First-principles data

* acetylacetone (enol) adsorbed on hydroxylated monoclinic HfO2(-111), with 2.3 terminal OH, 2.3 bridging OH and 2.3 H2O per nm², adsorbed without dissociation, 0.76/nm²: r²SCAN+rVV10 (remark: at best metastable, as a reacted form is lower in r2SCAN+rVV10) d_min(O_ads-Hf_surf) 2.23 Å, shortest donor-H-to-acceptor distance in O-H···O hydrogen bonds from the surface 1.90 Å, largest change in oxygen-hydrogen bond length on adsorption -0.038 Å, largest C-C bond length change upon adsorption -0.014 Å